When a near-interface V_O–S defect in the o-Hf0.5Zr0.5O2(100)/a-SiO2 stack (at a depth of 0.3 Å in orthorhombic Hf0.5Zr0.5O2, measured from interface 1) is calculated with HISS (remark: one site in one model; the passivant doesn't stay bonded at the defect; includes a wider rearrangement of the stack; its depth differs with its charge; the same calculation in HSE06 missed its lab check), the E(+6/+5) − E_v, orthorhombic Hf0.5Zr0.5O2 is 1.44 eV.